DFT results

When stannite ZnCu₂GeS₄ (space group No. 121) is calculated with optB88-vdW (remark: doubtful: the gap is so narrow that the bands may be crossed or inverted), the theoretical lowest direct band-gap energy E_dir is 0.100 eV. In the lab, it shows a band gap of 2.25 eV (stannite, 300 K, direct).
We ran GW (G0W0@PBE) on rock salt BaS (space group No. 225) (P = 3 GPa) and found that its theoretical lowest direct band-gap energy E_dir is 3.341 eV. Measurements on BaS (NaCl type, Fm-3m) at ambient pressure find a smallest direct gap of 3.94 eV (single crystal, 2 K, direct gap at X point).